First-principles data

InGaZnO4 in the amorphous phase, O atom (bonded to 2 Ga and 2 Zn; 2.75 Å from the defect) at interstitial H (charge +1; as a hydroxyl; nearest metals Zn at 2.3 Å, Zn at 2.3 Å, Zn at 2.5 Å, In at 2.6 Å and Ga at 2.9 Å) | r²SCAN (remark: not checked against measurements; a learned potential made the glass; without the cell's charged background, about 0.2 eV higher per unit of positive charge; with the core hole its sign may differ) | initial-state O 1s binding-energy shift (relative to its element's mean in the defect-free film) 0.76 eV | initial-state O 1s binding-energy shift (relative to the same atom without the defect) 0.06 eV